Al2B8Ba4Cl3NaO18 (space group P4_2nm) | DFT (r2SCAN) | energy separation between the two highest valence bands 0.00 eV